Calculated properties

r2SCAN with HSE06 band edges predicts that Sb on Ge's site in CaGe4O9 (C2) (site 2a at 0 0.69 0, in the growth that favours it most) has a formation energy E_f of the defect with charge +1 for a Fermi level at the top of the valence band of -3.05 eV and a formation energy E_f of the defect with charge -1 for a Fermi level at the top of the valence band of 6.07 eV.
r²SCAN predicts that BaNb2N4 (Cc) has an effective mass of the hole polaron of 7.5 m0.
r2SCAN with HSE06 band edges predicts that tungsten replacing vanadium (W_{V}) in Ir1 O9 V3 (C2/c) (site 8f at 0.12 0.1 0.18) (remark: further charges may be stable) has a donor ionization energy (+1/0) of 0.36 eV.
r2SCAN with HSE06 band edges gives chlorine replacing oxygen (Cl_{O}) in Nb2 O9 Sr4 (P63/m) (site 12i at 0.08 0.35 0.6, in the growth that favours it most) a formation energy for E_F in the middle of the band gap of 0.22 eV.
r²SCAN predicts that V3Ir on AlGaN2(10-10) has a γ_int of 2.22 J m⁻².
r2SCAN with spin–orbit coupling predicts that La2 Mg1 Ni9 (R3m) has an anisotropy constant K of -0.17 MJ/m³ and a MCA energy of -0.021 meV per magnetic atom.
r2SCAN with spin–orbit coupling gives MgMnAs (P4/nmm) an orbital moment per Mn atom for M ∥ [0 0.89 1] of 0.020 Bohr magnetons and an orbital moment per Mn atom (M ∥ a) of 0.019 Bohr magnetons.
HSE06 with spin–orbit coupling gives holes in Al2GeO5 (Cmcm) a S at carrier concentration 1e+18 cm⁻³ and T = 300 K of 722 μV/K, a S at carrier concentration 1e+19 cm⁻³ and T = 300 K of 525 μV/K, a S at carrier concentration 1e+20 cm⁻³ and T = 300 K of 336 μV/K and a S at carrier concentration 1e+21 cm⁻³ and T = 300 K of 182 μV/K.
GW (G0W0 from HSE06) gives Ag3AsSe4 (I-42m) a calculated energy gap of 0.9 eV.
HSE06 with spin–orbit coupling predicts that ordered CdTe0.8Se0.2 (P3m1) has a ratio of c-axis electrical conductivity to relaxation time at 600 K without doping of 0.00015 ×10¹⁸ per Ω m s and a ratio of c-axis electrical conductivity to relaxation time at 900 K without doping of 0.0035 ×10¹⁸ per Ω m s.
r²SCAN predicts that CuRhF6 (R-3) (at 600 K) has an intragrain lattice thermal conductivity along a for a grain size of 100 nm of 3.8 W/(m·K), a lattice thermal conductivity along the b axis within a single 100 nm grain of 3.8 W/(m·K) and a lattice contribution to the thermal conductivity along c within one grain of size 100 nm of 5.4 W/(m·K).
r2SCAN+rVV10 gives C12H10Cl2HgN4O2 (P2/c) an EFG V_zz (Hg) of -36.5 ×10²¹ V/m², an asymmetry parameter of the electric field gradient at Hg of 0.23, a magnitude of the Hg quadrupole coupling constant of 341 MHz and a highest Hg NQR frequency of 172 MHz.
r2SCAN with spin–orbit coupling predicts that Co2 In1 Sc2 (Cmmm) has a m_orb(Sc) for M ∥ b of -0.007 Bohr magnetons and a μ_orb of Sc (spins ∥ c) of -0.008 Bohr magnetons.
r²SCAN predicts that gold-197 Mössbauer spectra of Al7 Au2 Ca3 (R-3m) has an Au Mössbauer ΔE_Q of -1.68 mm/s, an EFG V_zz (Au) of -15.8 ×10²¹ V/m² and an asymmetry parameter of the electric field gradient at Au of 0.00.
r²SCAN gives iridium-193 Mössbauer spectra of Ag1 Ge4 Ir1 La2 (Amm2) an Ir Mössbauer ΔE_Q of 0.42 mm/s, an EFG V_zz (Ir) of 2.56 ×10²¹ V/m² and an asymmetry parameter of the electric field gradient at Ir of 0.68.
r²SCAN gives F6 In1 Sc1 Zn1 (P312) a largest phonon DOS gap of 11 cm^-1.
r2SCAN with HSE06 band edges gives F on O's site in ZnPt3O6 (Cmmm) (site 4j at 0 0.15 0.5) (remark: further charges may be stable) a number of unpaired electrons in the -1 charge state of 2.
HSE06 with spin–orbit coupling predicts that hole transport in SiC (silicon carbide) (P3m1) has a S at carrier concentration 1e+20 cm⁻³ and T = 900 K of 343 μV/K.
r2SCAN+rVV10 gives Sb(0001)/Sn-terminated Ti2SnC(0001) (211 MAX type) an adhesion energy W_ad (capped at twice the metal's surface energy) of 0.44 J m⁻².
r²SCAN predicts that Au2 Sn1 Sr5 (I4/mcm) has an EFG V_zz (Au) of -11.1 ×10²¹ V/m², an asymmetry parameter of the electric field gradient at Au of 0.60, a magnitude of the Au quadrupole coupling constant of 146 MHz and a highest Au NQR frequency of 77.3 MHz.
HSE06 with spin–orbit coupling predicts that vacancy-ordered double perovskite rubidium hexaiodoplatinate has an intrinsic carrier concentration at 600 K of 1.5e+16 cm^-3 and an intrinsic carrier concentration at 900 K of 5.9e+17 cm^-3.
r2SCAN with spin–orbit coupling gives MnGe (manganese monogermanide) (P63/mmc) an anisotropy constant K of -0.069 MJ/m³ and a MCA energy of -0.014 meV per magnetic atom.
r2SCAN+U predicts that CoP2O7 (P21) has a density-of-states mass of conduction electrons of 15 m0, an effective density of states at the conduction band edge at 300 K of 1.4e+21 cm^-3, a ΔE to next CB (same spin) of 0.00 eV, an effective hole mass of 14 m0, a m_dh* of 12 m0 and an effective density of states in the valence band at 300 K of 1.1e+21 cm^-3.
r²SCAN predicts that iridium-193 Mössbauer spectra of Ag1 Cl2 F4 Ir1 (C2/m) has an Ir Mössbauer ΔE_Q of -3.77 mm/s, an EFG V_zz (Ir) of -23.5 ×10²¹ V/m² and an asymmetry parameter of the electric field gradient at Ir of 0.48.
r²SCAN predicts that Ba2 Ca2 Sr7 (C2/m) has a ρ × λ (worst axis) of 272 ×10⁻¹⁶ Ω m².
r2SCAN+rVV10 gives Sr2Pt2Bi (C2/c) an EFG V_zz (Pt) of 30.7 ×10²¹ V/m² and an asymmetry parameter of the electric field gradient at Pt of 0.57.
G0W0 from PBE predicts that high-temperature Ru2Ge3 (on the r2SCAN structure) has a calculated smallest direct gap of 0.58 eV. When it is measured, the band gap is 0.34 eV (high-temperature, thermal gap).
r²SCAN gives Sr3PtIn (C2/m) an EFG V_zz (Pt) of 11.1 ×10²¹ V/m² and an asymmetry parameter of the electric field gradient at Pt of 0.31.
GW (G0W0 from r2SCAN) gives Y3Cu3Sb4 (I-43d) a calculated smallest direct gap of 0.70 eV, a calculated fundamental gap including spin–orbit effects of 0.56 eV and a calculated min. direct gap (incl. SOC) of 0.61 eV.
HSE06 predicts that a hafnium–hafnium defect pair (Hf_{Al}–Hf_{Al}) in rhombohedral perovskite lanthanum aluminate (remark: the host may rearrange around Hf_Al–Hf_Al(0); the host may rearrange around Hf_Al–Hf_Al(-1)) has an acceptor ionization energy (0/−1) of 5.37 eV and a transition level ε(0/−1) measured down from the CBM of 0.09 eV.
r²SCAN predicts that Ge2 Ni8 Pt1 (Immm) has an EFG V_zz (Pt) of 6.28 ×10²¹ V/m² and an asymmetry parameter of the electric field gradient at Pt of 0.61.
GW (G0W0 from r2SCAN) gives DyNiBi (F-43m) (remark: 4f levels left out) a calculated smallest direct gap of 0.97 eV, a calculated fundamental gap including spin–orbit effects of 0.42 eV and a calculated min. direct gap (incl. SOC) of 0.94 eV.